First-principles data

- Mo$_4$TaTi (F$\bar{4}$3m): LAK (remark: doubtful: it includes the strain energy of another functional's geometry) formation energy 0.01 eV per atom
- C$_{12}$H$_{10}$Cl$_2$CdN$_2$O$_4$ (P$\bar{1}$): SevenNet-l3i5+D3(BJ) (machine-learned potential) formation energy -0.44 eV per atom
- Pb3Cd3S2Se4 (P-3m1): PET-OMat-S (machine-learned potential) formation energy -0.51 eV per atom
- CrFe2ZnN (P4/mmm): GAM (remark: doubtful) formation energy 0.19 eV per atom
- Mn5Pb2Al (I4/mmm): r²SCAN-L (remark: doubtful: it includes the strain energy of another functional's geometry) formation energy 0.29 eV per atom
- In3Ga4PAs6 (Cm): SevenNet-l3i5+D3(BJ) (machine-learned potential) formation energy -0.25 eV per atom
- InRhNbLi (F$\bar{4}$3m): MACE-MPA-0 (machine-learned potential) formation energy -0.36 eV per atom
- Zr2VS2Se4 (P3m1): r²SCAN+D3(BJ) formation energy -1.39 eV per atom
- Hg$_2$Mg$_2$Se$_3$Te (R3m): DFT (r2SCAN) (remark: doubtful: it includes the strain energy of another functional's geometry) formation energy -0.81 eV per atom
- MoZrNbN2 (R3m): RPA@r²SCAN formation energy -1.00 eV per atom
- Co$_5$ZrHf$_4$ (P4/mmm): DFT (r2SCAN) formation energy -0.43 eV per atom
- Y3Cu4As4 (Immm): optB88-vdW (remark: doubtful: it includes the strain energy of another functional's geometry) formation energy -0.71 eV per atom
- Zn$_3$Zr$_2$Hf (I4/mmm), I4/mmm ordering, 67% unlike pairs: DFT-PBEsol formation energy -0.27 eV per atom
- Cs2AlGaC4O12 (P-1): DFT-PBEsol formation energy -1.87 eV per atom
- Ir$_2$Zr$_2$La (I4/mmm): r²SCAN+rVV10 (remark: doubtful: it includes the strain energy of another functional's geometry) formation energy -0.86 eV per atom
- rhombohedral HfTiZrS₃Se₃ (R3): TPSS (remark: doubtful: it includes the strain energy of another functional's geometry) formation energy -1.40 eV per atom